DFT results

hexagonal CaAuAl (P-62m, #189), using the CaCuAl cell parameters by r2SCAN+SOC -> density of states N(E) averaged over approximately EF ± 0.2 eV 0.490 states/eV per atom
TiCo3B (Pm-3m), on the lattice of ZrCo3B by BEEF-vdW -> density of states N(E) averaged over approximately EF ± 0.2 eV 0.380 states/eV per atom, maximum local spin moment 0.000 Bohr magnetons
orthorhombic Ga3Al2AsBi4 (Imm2, #44) by TASK -> density of states N(E) averaged over approximately EF ± 0.2 eV 0.016 states/eV per atom
YRhAuIn (Pmmm) by optB88-vdW -> density of states N(E) averaged over approximately EF ± 0.2 eV 0.517 states/eV per atom, mean Fermi speed 5.915 10⁵ m/s
hexagonal Sc3GaC (P63/mmc, #194), using the Sc3GaO cell parameters by hybrid DFT (HSE06) (remark: doubtful) -> density of states N(E) averaged over approximately EF ± 0.2 eV 0.151 states/eV per atom
cubic Ti2WNi (Fm-3m, #225) by DFT (PBEsol) -> density of states N(E) averaged over approximately EF ± 0.2 eV 0.488 states/eV per atom, mean Fermi speed 3.111 10⁵ m/s, modulus of rigidity (Hill average) 83.91 GPa, Young's modulus (Voigt–Reuss–Hill average) 219.5 GPa, c11 303.8 GPa, c12 133.5 GPa
tetragonal Sr2PtZnN (P4/mmm, #123), using the Sr2NiZnN cell parameters by vdW-DF3-opt2 (remark: doubtful) -> density of states N(E) averaged over approximately EF ± 0.2 eV 0.613 states/eV per atom
monoclinic In3AlBi4 (Pm, #6) by r2SCAN+SOC -> density of states N(E) averaged over approximately EF ± 0.2 eV 0.057 states/eV per atom
monoclinic GaAl3N3As (Pm, #6) by MS-PBEl -> density of states N(E) averaged over approximately EF ± 0.2 eV 0.062 states/eV per atom
orthorhombic IrAgCu2 (Pmm2, #25) by hybrid DFT (HSE06) -> density of states N(E) averaged over approximately EF ± 0.2 eV 0.477 states/eV per atom, mean Fermi speed 5.078 10⁵ m/s
Zr6AgIn (Pm-3) by SCAN+rVV10 -> density of states N(E) averaged over approximately EF ± 0.2 eV 0.869 states/eV per atom
Ti3Mo2 (R-3m) by BEEF-vdW -> density of states N(E) averaged over approximately EF ± 0.2 eV 1.333 states/eV per atom
AlSe (Fm-3m) by DFT (r2SCAN) -> density of states N(E) averaged over approximately EF ± 0.2 eV 0.433 states/eV per atom, mean Fermi speed 8.692 10⁵ m/s
monoclinic TiMoReS6 (Cm, #8), at p = 3 GPa by r2SCAN+rVV10 -> density of states N(E) averaged over approximately EF ± 0.2 eV 0.175 states/eV per atom
hexagonal VTaCO (P-6m2, #187) by hybrid DFT (HSE06) -> density of states N(E) averaged over approximately EF ± 0.2 eV 0.473 states/eV per atom, mean Fermi speed 3.772 10⁵ m/s
Au3AsTe4 (I-42m), +0.75% biaxial strain in the (001) plane by DFT-LDA -> density of states N(E) averaged over approximately EF ± 0.2 eV 0.476 states/eV per atom